| Compound | Symmetry | Case | Theory | Remark | a_iso(⁹¹Zr) [MHz] |
|---|---|---|---|---|---|
| monoclinic ZrO2 | P21/c | Cl on O's site next to Ta on Zr's site, charge -1, spin 1/2, on the O site with 3 Zr at a mean 2.09 Å, about C1 symmetry, nucleus: Zr with 6 O at 2.03 to 2.26 Å and 1 Cl at 2.60 Å, 3.64 Å from the atom with the most spin | DFT-HSE06 | hardly checked against measurements for such a metal; this charge is never the stable one; the isotropic part is numerically unsure by about 3 MHz; the isotropic part lacks core polarization | -13.9 |